Calculated properties

When orthorhombic ordered K0.25Na1.75O in Imm2 is calculated with HSE, the average distance d_avg from Na to the 3 nearest atoms is 2.312 Å.